[HSE] Ti10Sn7 [P-31m, no. 162], Hf incorporated on the Ti sublattice (14-fold site), 1 of 20 replaced: near-Fermi-level density of states (DOS, window half-width ≈ 0.4 eV) = 0.596 states/eV per atom
[DFT-LDA] BiAs7Se12 [Pm, no. 6]: electron effective mass m* = 0.24 mₑ
[MVS] L12 TiPd3: near-Fermi-level density of states (DOS, window half-width ≈ 0.2 eV) = 0.754 states/eV per atom, average band velocity magnitude at EF = 1.875 10⁵ m/s
[r²SCAN] Ba2Cu2PAs [Amm2]: near-Fermi-level density of states (DOS, window half-width ≈ 0.4 eV) = 0.158 states/eV per atom
[PET-OMAD-S (machine-learned potential)] Ba3In2Bi4 [C2/m, no. 12]: lowest Γ-point phonon frequency excluding acoustic modes (imaginary reported as negative) = 21.34 1/cm
[GGA-PBEsol] Cd2OTe [I-42d, no. 122], (110) slab, 4.1-Å-thick slab: electron affinity = 3.82 eV
[HSE] Au2Ag7InSn2 [Amm2]: near-Fermi-level density of states (DOS, window half-width ≈ 0.4 eV) = 0.273 states/eV per atom
[r2SCAN+D3(BJ)] ZrVPt6 [P4/mmm, no. 123], neutral missing Zr atom, supercell of 32 atoms (remark: doubtful): net spin magnetization integrated over the cell = 4.579 μ_B